First-principles data

DFT-PBEsol gives neutral antisite Al on the Ni sublattice (site 1 of 2) in Co2Ni3Al5 (Cmmm, #65) (40-atom cell) an average outward displacement of the defect's nearest neighbors of 0.115 Å and a largest host-atom relaxation distance of 0.143 Å. DFT-PBEsol gives a neutral Al vacancy in MoAl12 (Im-3, #204) (26-atom cell) an average outward displacement of the defect's nearest neighbors of -0.029 Å and a largest host-atom relaxation distance of 0.269 Å. DFT-r2SCAN gives a neutral Al vacancy (next to 8 Al, 2 Ta and 2 Ti) in TiTaNbAl9 (Fmm2) (36-atom cell) an average outward displacement of the defect's nearest neighbors of -0.043 Å and a largest host-atom relaxation distance of 0.161 Å. DFT-r2SCAN gives a neutral Al vacancy in wurtzite AlAs (P63mc, #186) (72-atom cell) an average outward displacement of the defect's nearest neighbors of -0.053 Å and a largest host-atom relaxation distance of 0.088 Å. DFT-PBE predicts that a neutral Zn vacancy in ZnS (I-4m2, #119) (under -1.5% of biaxial strain in the (001) plane, 32-atom cell) has an average outward displacement of the defect's nearest neighbors of -0.065 Å and a largest host-atom relaxation distance of 0.084 Å. DFT-PBE gives a neutral O vacancy (site 4 of 6) in MgZn5O6 (P3m1) (36-atom cell) an average outward displacement of the defect's nearest neighbors of -0.186 Å and a largest host-atom relaxation distance of 0.261 Å. r2SCAN+rVV10 predicts that a neutral Ta vacancy (site 1 of 2) in 6R-TaS2 (24-atom cell) has an average outward displacement of the defect's nearest neighbors of -0.061 Å and a largest host-atom relaxation distance of 0.109 Å. DFT-PBEsol predicts that neutral antisite C on the Si sublattice (site 5 of 6) in Si6Ge3CSn2 (P1, #1) (36-atom cell) (remark: doubtful: the result may have an error that comes from the set-up or the analysis) has an average outward displacement of the defect's nearest neighbors of -0.388 Å. DFT-PBEsol gives a neutral N vacancy (next to 4 Ge) in Ge5SiN8 (R-3m, #166) (28-atom cell) an average outward displacement of the defect's nearest neighbors of -0.027 Å and a largest host-atom relaxation distance of 0.161 Å. DFT-PBEsol gives a neutral Al vacancy (next to 8 Al and 4 Ir) in IrAgCuAl9 (P4mm, #99) (24-atom cell) an average outward displacement of the defect's nearest neighbors of -0.094 Å and a largest host-atom relaxation distance of 0.155 Å. DFT-PBEsol predicts that neutral antisite Si on the Ge sublattice in Pt2GeSi (P4mm, #99) (32-atom cell) has an average outward displacement of the defect's nearest neighbors of -0.055 Å and a largest host-atom relaxation distance of 0.061 Å. DFT-PBE predicts that neutral antisite Sr on the Ba sublattice in BaSrHfTiO6 (F-43m, #216) (40-atom cell) has an average outward displacement of the defect's nearest neighbors of -0.030 Å and a largest host-atom relaxation distance of 0.030 Å.